Simulation summary

With DFT-HSE06, we obtain for a vacancy on the In sublattice (VIn) in bixbyite In2O3 in Ia-3, #206 (charge 0, spin 1/2, on the In site with 6 O at a mean 2.19 Å, about C2 symmetry, nucleus: In with 6 O at 2.07 to 2.28 Å, 4.43 Å from the atom with the most spin, mean of 2 alike) (remark: the isotropic part lacks core polarization) a smallest-magnitude principal value of the ¹¹⁵In hyperfine tensor of -1.76 MHz, a principal ¹¹⁵In hyperfine coupling constant of intermediate magnitude of -2.18 MHz and a principal ¹¹⁵In hyperfine coupling constant of largest magnitude of -2.28 MHz.

With DFT-HSE06, we obtain for a vacancy on the Zn sublattice (VZn) in InGaZnO4 in P2/m, #10 (Ga and Zn ordered in rows, charge +1, spin 1/2, about C1 symmetry, nucleus: In with 6 O at 2.09 to 2.37 Å, 2.37 Å from the atom with the most spin) (remark: the state is in doubt; the isotropic part lacks core polarization) a smallest-magnitude principal value of the ¹¹⁵In hyperfine tensor of -41.1 MHz, a principal ¹¹⁵In hyperfine coupling constant of intermediate magnitude of -61.5 MHz and a principal ¹¹⁵In hyperfine coupling constant of largest magnitude of -62.8 MHz.